With PBEsol on HSE06 geometries, we obtain for the carbon-carbon pair (C_O–C_O) in alpha-Al2O3 (charge -1, spin 1/2, about C1 symmetry, nucleus: Al with 5 O at 1.87 to 2.05 Å and 1 C at 1.92 Å, 2.76 Å from the atom with the most spin) a quadrupole coupling eQVzz/h of ²⁷Al of -9.19 MHz and a net spin on the atom (in its Voronoi cell) of 0.050 electrons.